Calculated properties

r2SCAN+rVV10 predicts that coherently strained Fe on V(100) (3 ML film) (remark: the program warned about an electronic state; the slab's magnetism may be an artefact) has a workfunction of 3.92 eV, a shortest distance between the first layer and substrate V atoms of 2.51 Å, an atoms-in-molecules (AIM) charge per atom of the first layer of -0.41 e, a magnitude of the Hirshfeld spin moment per top-layer atom of 3.22 μ_B and a d-band center of the topmost atomic layer (E_F = 0) of -1.41 eV.
harmonic transition-state theory on rev-vdW-DF2 gives the CH3N(C)CH2* fragmentation step giving CH3NC* + CH2* on an Mo(110) slab (remark: this method missed its lab check on barriers) a log10 of the forward rate constant in s⁻¹ at 200 °C of 8.1, a log10 of the forward rate constant in s⁻¹ at 300 °C of 9.1, a log10 of the forward rate constant in s⁻¹ at 400 °C of 9.8 and a log10 of the reverse rate constant in s⁻¹ at 300 °C, per site at unit coverages of -1.4.
HISS gives interstitial O in amorphous In-Ga-Zn oxide (In:Ga:Zn = 3:2:1) (at a site where it rests at charge 0 as a peroxide ion, with O bonded to In at 2.13 Å, and O bonded to In at 2.26 Å, In at 2.36 Å, In at 2.37 Å, Fermi level at the conduction band minimum, against ½O2) (remark: a learned potential made the glass; not checked against measurements, and a related check on crystals missed; one site in one model) an energy of formation for charge state 0 of 0.46 eV and an energy of formation for charge state -2 of -1.63 eV.
r2SCAN+rVV10 on rescaled rev-vdW-DF2 geometries predicts that Ag incorporated at one Si lattice site in the surface plane of CoSi(100) with mixed Co–Si termination (remark: the same calculation in rev-vdW-DF2 missed its lab check on pure metals; the slab may have a lower magnetic state) has a segregation energy relative to the equivalent site 4.4 Å below the surface (negative if this site is favored) of -1.31 eV.
r2SCAN gives hafnium–silicon divacancy in HfSi (hafnium monosilicide) (space group Pnma) (remark: not checked against measurements; a lower path may exist) an activation volume for migration along the a axis of -1.8 Å^3, an effective attempt frequency ν* from the Vineyard formula, a direction of 60 THz and a magnitude of the unstable-mode frequency at the saddle point along the a direction of 1.4 THz.
scalar-relativistic ωB97M-V predicts that a pair of neutral Al and Zn atoms in vacuum (lowest-energy state found, zero impact parameter, as a function of c.m. collision energy) (remark: not checked against measurements) has a r_min at 1000 eV of 0.4569 Å and a r_min at 3000 eV of 0.3034 Å.
r2SCAN-D4//ωB97X-D3(BJ) gives the vapor-phase elimination of atomic F from CrO2F2 to give CrO2F (remark: not checked against measurements; the double hybrid and the other functionals disagree) a bond cleavage energy at 0 K of 4.77 eV.
r2SCAN-D4//ωB97X-D3(BJ) gives the gas-phase dissociative electron attachment e⁻ + HfF4(OMe2) → HfF4⁻ + Me2O (remark: not checked against measurements) a thermochemical threshold E_th(0 K) of 0.46 eV.
HSE06-D3//r2SCAN+rVV10 gives CHF3 on mono-F-terminated Si(100)-(2×1), both dimer atoms carrying one F each (molecular adsorbate, areal density 0.85 nm⁻²) (remark: not checked against measurements) an adsorption energy E_ads (negative = exothermic) of -0.22 eV.
HSE06 (relaxed in HSE06) gives one F atom replacing one O atom in amorphous In-Ga-Zn oxide (In:Ga:Zn atomic ratio 1:2:1) (O site originally coordinated by Zn (1.99 Å), two In (2.16 and 2.23 Å) and Ga (2.18 Å)) (remark: a learned potential made the glass; not checked against measurements; one site in one model) a reaction energy ΔE for V_O (charge 0) + ½F2 → filled site (charge +1) with E_F at the conduction band minimum (negative if favourable) of -4.55 eV and a reaction energy ΔE for V_O (charge +2) + ½F2 → filled site (charge +1) with E_F at the conduction band minimum (negative if favourable) of -5.40 eV.
scalar-relativistic CCSD(T) predicts that a pair of neutral Cr and Ba atoms in vacuum (lowest state found, E(AB) − E(A) − E(B)) (remark: not checked against measurements) has an interaction energy at a separation of 2.8 Å of -0.223 eV.
PBEsol on HSE06 geometries gives an O vacancy (charge +2; 5.9 Å into the amorphous SiO2 from the interface; nearest its centre are O at 2.4 Å, Si at 2.5 Å and Si at 2.6 Å) in a stack of bilayer of a-Al2O3 on top of a-SiO2 (remark: atoms' shifts narrowly missed their lab check; one small model of the interface) an initial-state shift in the 1s binding energy of one oxygen atom caused by the defect centered 3.3 Å away of 3.09 eV, an initial-state shift in the 1s binding energy of one oxygen atom caused by the defect centered 3.5 Å away of 2.82 eV, a defect-induced chemical shift of the silicon 2p binding energy (initial state, one atom, lower-valued of 2 environments at 3.7 Å from the defect centre) of 1.60 eV, an initial-state Si 2p core-electron binding energy shift (ΔCEBE) induced by the defect on one atom lying 3.7 Å from its centre, the higher in value of 2 classes at that radius of 1.90 eV, an initial-state shift in the 1s binding energy of one oxygen atom caused by the defect centered 3.7 Å away of 1.64 eV and an initial-state shift in the 2p binding energy of one silicon atom caused by the defect centered 4.0 Å away of 2.11 eV.
ωB97M-V without VV10//ωB97X-D3(BJ) predicts that gaseous Si(CH2SiMe3)Cl3 (name: trichloro(trimethylsilylmethyl)silane) has a dipole moment of 2.47 D.
HSE06 predicts that Ni2ScSi2 (space group I4/mmm) (remark: not checked against measurements) has a spin-summed Fermi surface area of 33.5 Å⁻², a mean Fermi velocity v_F of 6.51 ×10⁵ m/s and a density of states at the Fermi level of 0.491 states/(eV atom).
PBE0-D3(BJ)/SMD//B3LYP-D4 with no outer waters gives the aqueous equilibrium [WO4]²⁻ + C3H4O4 ⇌ [WO2(C3H2O4)(OH)2]²⁻ (ligand, in any protonation state: malonate) (remark: not checked against measurements, and ωB97M-V/SMD's mean absolute error on binding constants is 8.1 log units) a log K at 25 °C of 7.3.
r2SCAN predicts that InP (indium monophosphide) (space group F-43m) (compressed along the [111] axis, cell otherwise free to relax) has an elastic modulus E in the small-strain limit of 112 GPa.
r2SCAN+rVV10 gives the reaction Br(g) → Br(surface) on initially bare TiN(100), after adsorbing 5.6 Br per nm² (0.71 nm² cell) (remark: not checked against measurements) an avg. reaction energy, zero to current coverage of -3.45 eV.
r2SCAN with HSE06 band edges gives interstitial Al in B-Ta2O5 (space group C2/c) (with the pure elements as reservoirs) (remark: a lower state may be missing; not checked against measurements) an E_form (E_F at midgap) of -5.62 eV and an equilibrium charge state for a mid-gap Fermi level of 3 e.
rev-vdW-DF2 gives the band of the rock of SiH2 bonded to I and O (mixed with the twist of SiH2 bonded to I and O; skeletal bend at SiH2 bonded to I and O; one mode per cell) at the reacting site after the step O-H* + SiH2I2 → O-SiH2I* + HI on α-cristobalite SiO2(101) with 4.9 single silanols per nm² (1.6 nm² cell) (remark: not checked against measurements; the product may have lower forms) an infrared intensity per cell for polarization perpendicular to the surface of 2.5 km/mol.
rev-vdW-DF2 gives the reaction CH3NHCCH2* → CH2CNHCH2* + H* on Co(0001) (remark: this method missed its lab check) a transition-state energy relative to the adsorbed reactant of 0.88 eV.
HSE06 + Boltzmann transport with a constant relaxation time predicts that InLaNi2 (space group Pmma) (r2SCAN-optimized geometry with lattice parameters b < a < c) (remark: the same calculation in r2SCAN missed its lab check on Hall coefficients for a constant mean free path) has a normal Hall coefficient at 295 K (low field along a, negative for n-type conduction) of 0.842 ×10⁻¹⁰ m³/C, a weak-field ordinary Hall coefficient at 295 K with the magnetic field along the b axis of -6.31 ×10⁻¹⁰ m³/C, a 295 K low-field ordinary Hall coefficient (B along c, electrons negative, holes positive) of -0.163 ×10⁻¹⁰ m³/C and a low-field ordinary Hall constant at 295 K, averaged over field directions (positive if hole-like) of -1.88 ×10⁻¹⁰ m³/C.
LAK on r2SCAN geometries predicts that an H atom (neighbours Zn at 1.64 Å (which has 3 O), In at 2.17 Å (5 O); nearest O at 2.58 and 2.75 Å) at an O vacancy holding one H (charge 0; as H on metal; the missing O was bonded to 2 In, 1 Ga and 1 Zn; nearest metals Zn at 1.9 Å, Ga at 1.9 Å, In at 2.0 Å, In at 2.4 Å and Zn at 3.2 Å) in amorphous InGaZnO4 quenched at 3 K/ps (remark: a learned potential made the glass; it may ionize in a larger cell; this form is never the stable one in HSE06) has a N_s↑ − N_s↓ in the atom's PAW sphere of 0.047 electrons.
B2GP-PLYP-D3(BJ)//ωB97X-D3(BJ) predicts that the gas-phase dissociative electron attachment e⁻ + RuO2(OH)2 → RuO2(OH)⁻ + OH (remark: not checked against measurements) has a thermochemical threshold E_th(0 K) of 0.28 eV.
r2SCAN gives a Zn atom (neighbours O at 1.81, 1.86 and 1.98 Å; nearest metal Zn at 2.86 Å; 2.28 Å from the defect) at an O vacancy (charge +2; the missing O was bonded to 1 In and 3 Zn; nearest metals Zn at 2.0 Å, Zn at 2.0 Å, Zn at 2.3 Å, In at 2.7 Å and In at 3.3 Å) in amorphous In-Zn mixed oxide with a molar In-to-Zn ratio of 2:1 (remark: such values missed their lab check; a learned potential made the glass) a ⁶⁷Zn quadrupole coupling C_Q (eQV_zz/h) of 50.8 MHz and an asymmetry parameter of the nuclear quadrupole interaction of 0.76.